compound, system, theory, remark, result
clean Cu2O(111), "surface Cu atom (bonded to O, and to F of the adsorbate; 0.7 Å below the adsorbate-free surface's top heavy atom) beside reacted HF (split into F (on Cu) and H (on O)), surface coverage 0.81 nm⁻²", HSE06 ΔSCF on r2SCAN+rVV10 geometries, "its lab check passed, but had no case like this; another termination may be more stable; the surface is metastable, as it has a lower form; includes a rearrangement of the slab; its calibration, in a metal, may not carry over; other products may be lower; less sure for a transition metal in a compound", "Cu 2p3/2 binding energy (referenced to the vacuum level of the adsorbate-free surface, calibrated to one measured line) 937.39 eV"
bare Cu(111) surface, "surface Cu atom (bonded to 9 Cu, and to C of the adsorbate; 0.1 Å above the adsorbate-free surface's top heavy atom; one of 3 alike) beside intact adsorbed ScCp3, surface coverage 1.14 nm⁻²", r2SCAN ΔSCF on r2SCAN+rVV10 geometries, "its lab check passed, but had no case like this; partly dissociated, with a bond stretched by over 18%", Cu 2p3/2 core-level binding energy relative to EF (calibrated against one experimental peak) 932.71 eV; Cu 2p3/2 BE shift from the substrate signal -0.10 eV; initial-state contribution to the Cu 2p3/2 core-level shift relative to the substrate peak -0.16 eV; Cu 2p3/2 final-state shift vs. the substrate line 0.06 eV